Formula; Space group; System; Functional; Calculated band gap [eV]; experimental value
anatase (titanium dioxide); -; -1% [001] uniaxial strain; HSE06; 3.6; unstrained TiO2 (anatase, I41/amd): band gap 3.2 eV
Ge5Si; I-4m2, no. 119; -; LDA; 0.3; -